{"compound": "initially bare W(110), after adsorbing 4.7 O per nm²", "system": "0.85 nm² cell", "method": "r2SCAN+rVV10", "remark": "this method missed its lab check on level shifts", "work function [eV]": 4.94, "change in work function from the unmodified surface [eV]": 0.01}
{"compound": "CO adlayer on Si-terminated C54-TiSi₂(111)", "system": "lateral cell area: 1.36 nm²", "method": "rev-vdW-DF2", "work function (0.7 per nm²) [eV]": 4.83, "mean Bader charge per adsorbate (0.7 per nm²) [e]": -0.44, "work function (2.2 per nm²) [eV]": 5.05, "mean Bader charge per adsorbate (2.2 per nm²) [e]": -0.43, "work function (4.4 per nm²) [eV]": 5.29, "mean Bader charge per adsorbate (4.4 per nm²) [e]": -0.41}
{"compound": "pseudomorphic Ag on bare TiN(111), ending in Ti", "system": "1 monolayer", "method": "r2SCAN+rVV10", "remark": "the slab's magnetism may be an artefact", "work function [eV]": 4.04, "shortest distance from the first layer to substrate Ti [Å]": 2.85, "Bader charge per atom of the first layer [e]": -0.47, "magnitude of the top layer's Hirshfeld spin moment per atom [μB]": 0.00, "top layer's d-band centre relative to the Fermi level [eV]": -4.62}
{"compound": "pseudomorphic Zn on Zr(0001)", "system": "1 monolayer", "method": "r2SCAN+rVV10", "remark": "the slab's magnetism may be an artefact", "work function [eV]": 3.76, "shortest distance from the first layer to substrate Zr [Å]": 2.86, "magnitude of the top layer's Hirshfeld spin moment per atom [μB]": 0.16}
{"compound": "adlayer of chd on Rh(211)", "system": "1.78 nm² cell, chd: 1,3-cyclohexadiene", "method": "rev-vdW-DF2", "work function (0.6 per nm²) [eV]": 4.63, "mean Bader charge per adsorbate (0.6 per nm²) [e]": -0.03, "work function (1.1 per nm²) [eV]": 4.32, "mean Bader charge per adsorbate (1.1 per nm²) [e]": -0.08, "work function (1.7 per nm²) [eV]": 4.05, "mean Bader charge per adsorbate (1.7 per nm²) [e]": -0.12}
{"compound": "TaN", "space_group": "P6̄m2", "system": "substrate-free layer, 1.88 nm thick, parallel to the (0001) plane, 13-atomic-layer slab with two Ta-terminated surfaces", "method": "PBEsol on rescaled r2SCAN geometries", "remark": "this method missed its lab check on elements' work functions", "work function [eV]": 5.17}
{"compound": "layer of N,N'-dimethylacetamidinate adsorbed on Co(0001)", "system": "0.85 nm² cell, Me-amd: N,N'-dimethylacetamidinate", "method": "rev-vdW-DF2", "work function (1.2 per nm²) [eV]": 3.61, "mean Bader charge per adsorbate (1.2 per nm²) [e]": -0.47, "work function (2.4 per nm²) [eV]": 2.87, "mean Bader charge per adsorbate (2.4 per nm²) [e]": -0.55, "work function (3.5 per nm²) [eV]": 2.63, "mean Bader charge per adsorbate (3.5 per nm²) [e]": -0.55}
{"compound": "an adlayer of EtCp on Ru(0001)", "system": "1.59 nm² cell", "method": "rev-vdW-DF2", "work function (0.6 per nm²) [eV]": 4.48, "mean Bader charge per adsorbate (0.6 per nm²) [e]": -0.28, "work function (1.3 per nm²) [eV]": 4.08, "mean Bader charge per adsorbate (1.3 per nm²) [e]": -0.38, "work function (1.9 per nm²) [eV]": 3.76, "mean Bader charge per adsorbate (1.9 per nm²) [e]": -0.44}
{"compound": "ScAl₃", "space_group": "Pm3̄m", "system": "substrate-free layer, 0.72 nm thick, parallel to the (110) plane, thickness 5 atomic layers, two Al-terminated surfaces, plus an ordered top-side H adlayer, areal density 4.2 at./nm²", "method": "RPBE on rescaled r2SCAN geometries", "remark": "this method missed its lab check on elements' work functions", "work function (mean of the top and bottom faces) [eV]": 3.99}
{"compound": "CHC adsorbed on Mo(111)", "system": "lateral cell area: 1.2 nm²", "method": "rev-vdW-DF2", "remark": "the surface itself rearranges; at best metastable in rev-vdW-DF2; a forced packing, past saturation", "work function (14.1 per nm²) [eV]": 4.17, "mean Bader charge per adsorbate (14.1 per nm²) [e]": -0.88}
{"compound": "AlPt", "space_group": "P2₁3", "system": "free-standing wire, 1.46 nm across and running along [111],, 98 atoms per unit cell, composition Al₄₉Pt₄₉", "method": "RPBE on rescaled r2SCAN geometries", "remark": "this method missed its lab check on elements' work functions", "work function [eV]": 4.50}
{"compound": "Cu(111) (clean surface)", "system": "inhibitor layer of benzenethiol (bound by PhSH → C6H5S* + ½ H2), 1.48 nm² slab cell, inhibitor loading 0.7 molecules/nm²", "method": "r2SCAN+rVV10", "work function [eV]": 4.39}
{"compound": "BH adsorbed on Ni(111)", "system": "lateral cell area: 0.85 nm²", "method": "rev-vdW-DF2", "work function (18.9 per nm²) [eV]": 5.16, "mean Bader charge per adsorbate (18.9 per nm²) [e]": 0.05, "work function (21.2 per nm²) [eV]": 4.66, "mean Bader charge per adsorbate (21.2 per nm²) [e]": 0.02}
{"compound": "OH on IrAl(110) with mixed Al/Ir termination", "system": "lateral cell area: 1.02 nm²", "method": "rev-vdW-DF2", "work function (1.0 per nm²) [eV]": 4.71, "mean Bader charge per adsorbate (1.0 per nm²) [e]": -0.81, "work function (3.9 per nm²) [eV]": 3.47, "mean Bader charge per adsorbate (3.9 per nm²) [e]": -0.82}
{"compound": "an adlayer of CH3C on Mo/Si-terminated tetragonal MoSi2(110)", "system": "1.25 nm² cell", "method": "rev-vdW-DF2", "remark": "the surface itself rearranges; at best metastable in rev-vdW-DF2; a forced packing, past saturation", "work function (11.2 per nm²) [eV]": 3.30, "mean Bader charge per adsorbate (11.2 per nm²) [e]": -1.40}
{"compound": "pseudomorphic Ir on Pt(111)", "system": "3 monolayers", "method": "r2SCAN+rVV10", "remark": "the slab's magnetism may be an artefact", "work function [eV]": 5.51, "shortest distance from the first layer to substrate Pt [Å]": 2.75, "Bader charge per atom of the first layer [e]": 0.05, "magnitude of the top layer's Hirshfeld spin moment per atom [μB]": 0.00, "top layer's d-band centre relative to the Fermi level [eV]": -2.16}
{"compound": "Pt", "space_group": "Fm-3m", "system": "free-standing 0.46 nm diameter [110] nanowire, 3 atoms per repeat", "method": "RPBE on rescaled PBEsol geometries", "remark": "this method missed its lab check on elements' work functions", "work function [eV]": 5.08}
{"compound": "NiSi₂", "space_group": "Fm3̄m", "system": "substrate-free layer, 4.04 nm thick, parallel to the (111) plane, 39 atomic planes, both surfaces ending in Si 0.78 Å above the adjacent Ni plane as cut", "method": "r²SCAN", "remark": "this method missed its lab check on elements' work functions", "work function [eV]": 4.64}
{"compound": "an adlayer of P(CH3)3 on Al-terminated θ-CuAl2(001)", "system": "1.46 nm² cell", "method": "rev-vdW-DF2", "work function (0.7 per nm²) [eV]": 3.23, "mean Bader charge per adsorbate (0.7 per nm²) [e]": -0.10, "work function (1.4 per nm²) [eV]": 2.69, "mean Bader charge per adsorbate (1.4 per nm²) [e]": -0.13, "work function (2.1 per nm²) [eV]": 2.32, "mean Bader charge per adsorbate (2.1 per nm²) [e]": -0.16}
{"compound": "Ag/1T-TiS₂ monolayer with one upper-face S monovacancy (one Ag atom, no substrate)", "system": "at its adsorption site for approach from above, sheet supercell of 47 atoms", "method": "r2SCAN+rVV10", "work function (on the atom's side) [eV]": 5.46}
{"compound": "PF₃(ads) layer on NiSi(010) (Ni/Si-term., b < a < c)", "system": "lateral cell area: 1.16 nm²", "method": "rev-vdW-DF2", "work function (0.9 per nm²) [eV]": 5.13, "mean Bader charge per adsorbate (0.9 per nm²) [e]": -0.07, "work function (1.7 per nm²) [eV]": 5.20, "mean Bader charge per adsorbate (1.7 per nm²) [e]": -0.06, "work function (2.6 per nm²) [eV]": 5.25, "mean Bader charge per adsorbate (2.6 per nm²) [e]": -0.05}
{"compound": "RuAl", "space_group": "Pm-3m", "system": "free-standing 0.78 nm thick (111) film, 9 atomic layers, both faces Al-terminated", "method": "PBEsol on rescaled r2SCAN geometries", "remark": "this method missed its lab check on elements' work functions", "work function [eV]": 4.56}
{"compound": "Ru lattice-matched in-plane to an Hf(0001) substrate", "system": "1-ML overlayer", "method": "r2SCAN+rVV10", "remark": "the slab's magnetism may be an artefact", "work function [eV]": 4.20, "shortest distance from the first layer to substrate Hf [Å]": 2.54, "magnitude of the top layer's Hirshfeld spin moment per atom [μB]": 0.00, "top layer's d-band centre relative to the Fermi level [eV]": -0.88}
{"compound": "one Ga atom on free-standing graphene with a 555-777 divacancy", "system": "adsorption geometry, 70-atom sheet under periodic boundary conditions", "method": "r2SCAN+rVV10", "work function (on the atom's side) [eV]": 4.48}
{"compound": "Cl-covered Ag(111) at a coverage of 6.9 Cl atoms/nm², starting from the clean surface", "system": "A = 0.86 nm² per surface cell", "method": "RPBE//r2SCAN+rVV10", "remark": "r2SCAN+rVV10 missed its lab check on level shifts", "work function [eV]": 6.21, "change in work function from the unmodified surface [eV]": 1.95}
{"compound": "initially bare TiN(100), after adsorbing 1.4 F per nm²", "system": "0.71 nm² cell", "method": "rev-vdW-DF2//r2SCAN+rVV10", "work function [eV]": 4.00, "change in work function from the unmodified surface [eV]": 0.81}
{"compound": "one palladium atom on free-standing monolayer 1H-TaS₂ with oxygen in place of one sulfur of the upper face", "system": "at its adsorption site for approach from above, sheet supercell of 48 atoms", "method": "rev-vdW-DF2", "work function (on the atom's side) [eV]": 5.67}
{"compound": "one Li atom on free-standing pristine graphene, at 6% biaxial tension", "system": "adsorption geometry, 72-atom sheet under periodic boundary conditions", "method": "r2SCAN+rVV10", "work function (on the atom's side) [eV]": 3.57}
{"compound": "single In atom on freestanding graphene with a four-atom vacancy (one C atom and its three neighbours missing)", "system": "adsorption geometry, 68-atom sheet under periodic boundary conditions", "method": "r2SCAN+rVV10", "work function (on the atom's side) [eV]": 4.44}
{"compound": "CoSi2", "space_group": "Fm-3m", "system": "free-standing 0.87 nm diameter [110] nanowire, 18 atoms per repeat, as Co6Si12", "method": "PBEsol on rescaled r2SCAN geometries", "remark": "this method missed its lab check on elements' work functions", "work function [eV]": 4.74}
{"compound": "Os lattice-matched in-plane to an Cu(111) substrate", "system": "1-ML overlayer", "method": "r2SCAN+rVV10", "work function [eV]": 5.85, "shortest distance from the first layer to substrate Cu [Å]": 2.63, "Bader charge per atom of the first layer [e]": -0.12, "magnitude of the top layer's Hirshfeld spin moment per atom [μB]": 0.00, "top layer's d-band centre relative to the Fermi level [eV]": -1.97}
{"compound": "NH₂-covered Si-terminated IrSi(011) (cell axes b < a < c)", "system": "lateral cell area: 1.57 nm²", "method": "rev-vdW-DF2", "remark": "the surface itself rearranges", "work function (7.6 per nm²) [eV]": 3.37, "mean Bader charge per adsorbate (7.6 per nm²) [e]": -0.66, "work function (10.2 per nm²) [eV]": 2.88, "mean Bader charge per adsorbate (10.2 per nm²) [e]": -0.66, "work function (12.7 per nm²) [eV]": 2.66, "mean Bader charge per adsorbate (12.7 per nm²) [e]": -0.68}